At the HSE06 hybrid DFT level, the (001) surface plane of Sr2NbN3 (C2/c) (slab thickness = 18.7 Å) shows a mean nearest-neighbor separation of 2.124 angstrom, an extent of the slab's atomic coordinates along the surface normal of 17.52 angstrom and a shortest interatomic contact of 1.840 angstrom.
At the DFT (PBEsol) level, a (110) surface slab of PtHg (≈8 Å thick, Hg → Mn substitution at the outermost Hg sites) shows a mean nearest-neighbor separation of 2.725 angstrom, an out-of-plane distance between the outermost atoms of 6.073 angstrom and a shortest interatomic distance between a substituted site and the remainder of the film of 2.697 angstrom.
At the HSE06+D3 level, a freestanding sheet of HfZr3Se8 (R-3m) (2-layer slab) shows a mean nearest-neighbor separation of 2.671 angstrom, an out-of-plane distance between the outermost atoms of 9.613 angstrom and an average spacing between adjacent layers of 6.479 angstrom.
At the r2SCAN meta-GGA level, the (100) surface plane of MnFe2Ni3 (C2/m) (slab thickness = 11.1 Å) shows a mean nearest-neighbor separation of 2.413 angstrom, an extent of the slab's atomic coordinates along the surface normal of 10.04 angstrom and a shortest interatomic contact of 2.299 angstrom.
According to HSE06 hybrid DFT, the (100) surface plane of Cd3Zn2S5 (C2) (slab thickness = 4.5 Å) has a mean nearest-neighbor separation of 2.316 angstrom, an extent of the slab's atomic coordinates along the surface normal of 3.929 angstrom and a shortest interatomic contact of 2.228 angstrom.
According to r2SCAN meta-GGA, the (110) surface of Ag6ZnSn2 (Immm) (11.4 Å film) has a mean nearest-neighbor separation of 2.732 angstrom, an extent of the slab's atomic coordinates along the surface normal of 9.200 angstrom and a shortest interatomic contact of 2.677 angstrom.
According to r2SCAN meta-GGA, the (100) surface of PtPd3Ag2 (P21/m) (7.9 Å film) has a mean nearest-neighbor separation of 2.751 angstrom, an extent of the slab's atomic coordinates along the surface normal of 6.205 angstrom and a shortest interatomic contact of 2.742 angstrom.
At the r2SCAN meta-GGA level, the (001) surface plane of Mg5MnPt6 (Immm) (slab thickness = 6.2 Å) shows a mean nearest-neighbor separation of 2.668 angstrom, an extent of the slab's atomic coordinates along the surface normal of 4.509 angstrom and a shortest interatomic contact of 2.602 angstrom.
At the r2SCAN meta-GGA level, the (010) surface plane of orthorhombic MnCoGe (slab thickness = 5.6 Å) shows a mean nearest-neighbor separation of 2.422 angstrom, an extent of the slab's atomic coordinates along the surface normal of 4.281 angstrom and a shortest interatomic contact of 2.319 angstrom.
According to DFT (PBEsol), the (110) surface of Ba2ZnSn (Fm-3m) (8.7 Å film) has a mean nearest-neighbor separation of 3.477 angstrom, an extent of the slab's atomic coordinates along the surface normal of 5.743 angstrom and a shortest interatomic contact of 3.409 angstrom.
According to r2SCAN meta-GGA, the (110) surface plane of Co2NiGa3 (P4/mmm) (slab thickness = 3.9 Å) has a mean nearest-neighbor separation of 2.466 angstrom, an extent of the slab's atomic coordinates along the surface normal of 2.354 angstrom and a shortest interatomic contact of 2.412 angstrom.
At the DFT (PBEsol) level, the (100) surface plane of EuCuOSe (P4/nmm) (slab thickness = 5.9 Å) shows a mean nearest-neighbor separation of 2.275 angstrom, an extent of the slab's atomic coordinates along the surface normal of 4.441 angstrom and a shortest interatomic contact of 2.180 angstrom.
According to r2SCAN meta-GGA, the (010) surface plane of LaYO4 (Cm) (slab thickness = 7.9 Å) has a mean nearest-neighbor separation of 1.980 angstrom, an extent of the slab's atomic coordinates along the surface normal of 6.054 angstrom and a shortest interatomic contact of 1.485 angstrom.
According to HSE06 hybrid DFT, the (100) surface plane of orthorhombic silver aluminate (slab thickness = 5.3 Å) has a mean nearest-neighbor separation of 1.855 angstrom, an extent of the slab's atomic coordinates along the surface normal of 3.225 angstrom and a shortest interatomic contact of 1.728 angstrom.
According to r2SCAN meta-GGA, the (11-20) surface plane of Co3NiCu2 (P-6m2) (slab thickness = 6.2 Å) has a mean nearest-neighbor separation of 2.384 angstrom, an extent of the slab's atomic coordinates along the surface normal of 4.905 angstrom and a shortest interatomic contact of 2.339 angstrom.
According to r2SCAN meta-GGA, the (101) surface plane of YCu4Al2 (I4/mmm) (slab thickness = 11.9 Å) has a mean nearest-neighbor separation of 2.501 angstrom, an extent of the slab's atomic coordinates along the surface normal of 10.14 angstrom and a shortest interatomic contact of 2.386 angstrom.